Computed values

Task: estimate the r²SCAN result for H interstitial in low-density amorphous InGaZnO4 (4.75 g/cm³) (charge -1, with H bonded to In at 1.86 Å, Zn at 1.87 Å, In at 2.27 Å, and 2.41 Å from the nearest O) (remark: a learned potential made the glass; this method's wavenumbers just missed their lab check).
Answer: highest harmonic wavenumber of H 1321 cm^-1 and net atomic charge of H from Bader analysis -0.43 e